Simulation summary

gas-phase dissociation Ru(allyl)Br(CO)2⁻ → RuBr(CO)2 + allyl⁻; ωB97M-V//ωB97X-D3(BJ) (remark: not checked against measurements); dissociation energy at 0 K: 3.84 eV
gas-phase reaction S(OH)⁻ → S + OH⁻; ωB97M-V//ωB97X-D3(BJ) (remark: not checked against measurements); dissociation energy at 0 K: 3.25 eV
MoCl2(CO)2⁺ → MoCl2(CO)⁺ + CO (gas phase); ωB97M-V//ωB97X-D3(BJ) (remark: not checked against measurements); dissociation energy at 0 K: 1.44 eV
the gas-phase dissociation Ta(iPr)F4⁻ → Ta(iPr)F3⁻ (rearranged) + F; ωB97M-V//ωB97X-D3(BJ) (remark: not checked against measurements); dissociation energy at 0 K: 5.84 eV
formation of the Rh(SiH3)⁻ product ion from gas-phase Rh(SiH3)(CO)⁻ by CO loss; ωB97M-V//ωB97X-D3(BJ) (remark: not checked against measurements); dissociation energy at 0 K: 1.99 eV
gas-phase dissociation SnCl(OMe)⁻ → SnCl⁻ + OCH3; ωB97M-V//ωB97X-D3(BJ) (remark: not checked against measurements); dissociation energy at 0 K: 3.16 eV
the gas-phase dissociation ZrCl3I⁻ → ZrCl3⁻ + I; ωB97M-V//ωB97X-D3(BJ) (remark: not checked against measurements; a ground state's spin is unsure); dissociation energy at 0 K: 3.70 eV
gas-phase dissociation AgCl(PMe3)⁻ → Ag(PMe3)⁻ (as loosely held pieces) + Cl; ωB97M-V//ωB97X-D3(BJ) (remark: not checked against measurements; the ion is at best metastable; a dipole-bound anion wouldn't show in this basis); dissociation energy at 0 K: 3.64 eV
bond cleavage in gaseous SeS2⁻ yielding SeS⁻ and a neutral S atom; ωB97M-V//ωB97X-D3(BJ) (remark: not checked against measurements); dissociation energy at 0 K: 3.13 eV
reaction FeBr(CO)3⁺(g) → Fe(CO)3⁺(g) + Br(g); ωB97M-V//ωB97X-D3(BJ) (remark: not checked against measurements; far from the other functionals); dissociation energy at 0 K: 2.23 eV
the gas-phase dissociation SiMe2F⁻ → SiMeF⁻ + CH3; ωB97M-V//ωB97X-D3(BJ) (remark: not checked against measurements); dissociation energy at 0 K: 3.18 eV
gas-phase dissociation SiF3(OtBu)⁻ (in loosely held pieces) → SiF3⁻ + OtBu; ωB97M-V//ωB97X-D3(BJ) (remark: not checked against measurements); dissociation energy at 0 K: 3.15 eV
gas-phase dissociation HfF4(C2H4)⁺ (in loosely held pieces) → HfF4⁺ + C2H4; ωB97M-V//ωB97X-D3(BJ) (remark: not checked against measurements); dissociation energy at 0 K: 4.21 eV
reaction AlFCl⁺(g) → AlCl⁺(g) + F(g); ωB97M-V//ωB97X-D3(BJ) (remark: not checked against measurements); dissociation energy at 0 K: 5.61 eV
reaction MoOS⁺(g) → MoS⁺(g) + O(g); ωB97M-V//ωB97X-D3(BJ) (remark: not checked against measurements); dissociation energy at 0 K: 5.17 eV
the gas-phase dissociation B(CF3)Cl2⁺ → BCl2⁺ + CF3; ωB97M-V//ωB97X-D3(BJ) (remark: not checked against measurements); dissociation energy at 0 K: 0.42 eV
gas-phase dissociation ZnEt(NEt2)⁻ → Zn(NEt2)⁻ + C2H5; ωB97M-V//ωB97X-D3(BJ) (remark: not checked against measurements; the ion is at best metastable); dissociation energy at 0 K: 1.28 eV
reaction SbF2Cl⁺(g) → SbFCl⁺(g) + F(g); ωB97M-V//ωB97X-D3(BJ) (remark: not checked against measurements); dissociation energy at 0 K: 1.95 eV
ZrCl3(NSi2H6)⁺ → ZrCl3⁺ + NSi2H6 (gas phase); ωB97M-V//ωB97X-D3(BJ) (remark: not checked against measurements); dissociation energy at 0 K: 2.97 eV
the gas-phase dissociation TiF2⁻ → TiF + F⁻; ωB97M-V//ωB97X-D3(BJ) (remark: not checked against measurements); dissociation energy at 0 K: 4.13 eV
the gas-phase dissociation PH(OH)⁻ → P(OH)⁻ + H; ωB97M-V//ωB97X-D3(BJ) (remark: not checked against measurements); dissociation energy at 0 K: 3.26 eV
gas-phase dissociation MoCp(OMe)⁻ → Mo(OMe) + Cp⁻; ωB97M-V//ωB97X-D3(BJ) (remark: not checked against measurements); dissociation energy at 0 K: 2.83 eV
gas-phase dissociation TaCl2(OEt)⁻ → TaCl2 + OEt⁻; ωB97M-V//ωB97X-D3(BJ) (remark: not checked against measurements; a ground state's spin is unsure); dissociation energy at 0 K: 4.33 eV
SiH(NiPr2)⁺ → SiH⁺ + NiPr2 (gas phase); ωB97M-V//ωB97X-D3(BJ) (remark: not checked against measurements); dissociation energy at 0 K: 4.04 eV
gas-phase dissociation Cu(acac)(PF3)⁻ → Cu(PF3) + acac⁻, acac: acetylacetonato; ωB97M-V//ωB97X-D3(BJ) (remark: not checked against measurements); dissociation energy at 0 K: 2.03 eV
gas-phase dissociation Nb(NEt2)⁻ → Nb + NEt2⁻; ωB97M-V//ωB97X-D3(BJ) (remark: not checked against measurements); dissociation energy at 0 K: 3.23 eV
gas-phase dissociation CH2=C=O⁺ → CO + CH2⁺, parent molecule: ketene; ωB97M-V//ωB97X-D3(BJ) (remark: not checked against measurements); dissociation energy at 0 K: 4.14 eV
formation of the FeH(CO)3⁻ product ion from gas-phase FeH(CO)4⁻ by CO loss; ωB97M-V//ωB97X-D3(BJ) (remark: not checked against measurements; the double hybrid and the other functionals disagree; a ground state's spin is unsure); dissociation energy at 0 K: 1.88 eV
gas-phase dissociation MgH(NMe2)⁻ → MgH⁻ + NMe2; ωB97M-V//ωB97X-D3(BJ) (remark: not checked against measurements); dissociation energy at 0 K: 2.27 eV
bond cleavage in gaseous SeH(SH)⁻ yielding Se(SH)⁻ and a neutral H atom; ωB97M-V//ωB97X-D3(BJ) (remark: not checked against measurements); dissociation energy at 0 K: 1.80 eV
gas-phase dissociation Y(EtCp)2⁺ (rearranged) → Y(EtCp)⁺ (rearranged) + EtCp; ωB97M-V//ωB97X-D3(BJ) (remark: not checked against measurements); dissociation energy at 0 K: 5.17 eV
reaction MnI(CO)2⁺(g) → Mn(CO)2⁺(g) + I(g); ωB97M-V//ωB97X-D3(BJ) (remark: not checked against measurements); dissociation energy at 0 K: 2.47 eV